Simulation summary

Formula & Space group & System & Theory & Remark & Result \\
\hline
indium gallium nitride (In$_6$GaN$_7$) & R3, no. 146 & [1$\bar{1}$00] axis strained by +2.4%, remaining dimensions unchanged & PET-OMat-S (machine-learned potential) & - & strain energy 5.877 meV atom⁻¹; uniaxial tensile stress (negative in compression) 5.050 GPa \\
Ti3Re8Al & P3m1 & +3% biaxial strain in the (0001) plane & PET-OMat-S (machine-learned potential) & - & strain energy 29.68 meV atom⁻¹; mean biaxial stress (tension positive) 9.343 GPa \\
ReSTe & F-43m & +3% biaxial strain in the (111) plane & PBEsol & - & strain energy 17.42 meV atom⁻¹; mean biaxial stress (tension positive) 4.250 GPa \\
tungsten titanium oxide (WTiO$_4$) & I4$_1$md, no. 109 & +2.4% biaxial strain parallel to (001) & PET-MAD-S 1.6 (machine-learned potential) & - & strain energy 10.91 meV atom⁻¹; mean biaxial stress (tension positive) 10.12 GPa \\
RuZr5N5 & C2/m & +3% uniaxial strain along [100] & r2SCAN & doubtful & strain energy 5.930 meV atom⁻¹ \\
GaZnPdIr$_2$FeTi$_2$ & I2$_1$2$_1$2$_1$, no. 24 & +1.2% [100] uniaxial strain & SevenNet-l3i5 (machine-learned potential) & doubtful: it relaxed to a cell whose proportions differ from the given one's by over 8% & strain energy 0.307 meV atom⁻¹; uniaxial tensile stress (negative in compression) 0.504 GPa \\
3R graphite (carbon) & - & [0001] axis strained by +2%, remaining dimensions unchanged & rev-vdW-DF2 & - & strain energy 0.320 meV atom⁻¹; uniaxial tensile stress (negative in compression) 0.711 GPa \\
epsilon1-Cu3Ge & Pmmn & +2% uniaxial strain along [100], other dimensions held & PET-MAD-S 1.6 (machine-learned potential) & - & strain energy 2.732 meV atom⁻¹; uniaxial tensile stress (negative in compression) 3.442 GPa \\